Simulation summary

r2SCAN predicts that V6RhGa (#200) has a ΔE_f of -0.3 eV per atom.